DFT results

We ran r2SCAN ΔSCF on r2SCAN+rVV10 geometries on a C atom (in C4H10Ga; bonded to 3 H and C; C-C 1.53 Å) of reacted GaEt3 (split into C4H10Ga (on Al and O) and C2H5 (on Al)) on clean α-Al$_2$O$_3$(0001) (surface coverage 0.73 nm⁻²) (remark: not checked against measurements; other products may be lower) and found that its core-level C 1s binding-energy shift (relative to C bonded to 3 H and C in gaseous GaEt3) is 0.64 eV, its initial-state part of the C 1s shift (relative to C bonded to 3 H and C in gaseous GaEt3) is 1.75 eV and its final-state (screening) part of the C 1s shift (relative to C bonded to 3 H and C in gaseous GaEt3) is -1.11 eV.